With r2SCAN meta-GGA, we obtain for monoclinic Zr2HfTiSi4 (space group P21, No. 4) ((2+2) SL) a mean interatomic distance between titanium and its 7 nearest neighbouring atoms of 2.690 Å and a mean interatomic distance between hafnium and its 7 nearest neighbouring atoms of 2.721 Å.

With DFT-LDA, we obtain for hexagonal BaHgGe (space group P63/mmc, No. 194) an average DOS within approximately ±0.4 eV of the Fermi level of 0.359 states/eV per atom.

With HSE06 hybrid DFT, we obtain for Bi2O3 (space group P-3m1) a ρ of 10.18 g/cc, a mean nearest-neighbour distance of 2.360 Å, an a of 3.851 Å, a c-axis length of 5.922 Å and a mean interatomic distance between bismuth and its 7 nearest neighbouring atoms of 2.468 Å. Experimentally, Bi2O3 (α (bismite), P21/c) has a density of 9.371 g/cm³ (X-ray).

With DFT (PBEsol), we obtain for Sr2MgZnP2F2 (space group P-4m2) (1 + 1 superlattice) (remark: doubtful) a directionally averaged hole effective mass (harmonic mean) of 0.482 m_0.

Calculations on orthorhombic GdYRu2Pd2 (space group Pmma, No. 51) ((2+2) SL) with DFT (PBEsol) yield a volume of 17.7 A^3/atom.

Calculations on LaAuCuSn2 (space group P4/nmm) with r2SCAN meta-GGA (remark: doubtful) yield an average DOS within approximately ±0.4 eV of the Fermi level of 0.338 states/eV per atom.

Calculations on rock-salt HgS (space group Fm-3m) with DFT (PBEsol) yield an average DOS within approximately ±0.4 eV of the Fermi level of 0.411 states/eV per atom.

Calculations on tetragonal Mn4Al2InGa (space group P4/mmm, No. 123) ((1+1) SL) with rVV10 yield a calculated band gap of 0.00 eV.

Calculations on L10 VPt with SCAN+rVV10 yield an average DOS within approximately ±0.4 eV of the Fermi level of 0.681 states/eV per atom.

With DD-RSH-CAM, we obtain for monoclinic Ba2CPNIBr (space group Cm, No. 8) ((1+1) SL) a median optical transition energy E_med of 8.514 eV.

Calculations on NbMoRu2Co2 (space group P-3m1) (2 + 2 superlattice) with DFT (PBEsol) (remark: doubtful: the average over energy may be far from the value at the Fermi level itself, and can even change the other way) yield an average DOS within approximately ±0.4 eV of the Fermi level of 0.702 states/eV per atom.

With r2SCAN meta-GGA, we obtain for tetragonal NiPt2Zn (space group P4/mmm, No. 123) an E_form of -0.34 eV per atom.

With MACE-MPA-0+D3(BJ) (machine-learned potential), we obtain for rhombohedral ZnCdTi2O6 (space group R3, No. 146) ((2+2) SL) a volume of 11.0 A^3/atom.

With DFT (PBEsol), we obtain for MnNiSi (space group Pnma) a volume of 11.5 A^3/atom.

Calculations on Ti2TaMoCu2 (space group P4mm) (1 + 1 superlattice) with EAM (force field) yield a volume of 15.6 A^3/atom.

Calculations on PdCuIn2Bi (space group P3m1) with mBEEF (remark: doubtful: it includes the strain energy of another functional's geometry) yield an E_form of -0.16 eV per atom.